BaRh2Zn intermetallic (space group R-3m) by HSE06 hybrid DFT => B0 77 GPa
Zr3SiC (space group Cmcm) by DFT (PBEsol) => B0 159 GPa
Cd2HgS2Se (space group Imm2) by DFT (PBEsol) => B0 58 GPa
SrLaTeSe (space group R3m) by DFT (PBEsol) => B0 53 GPa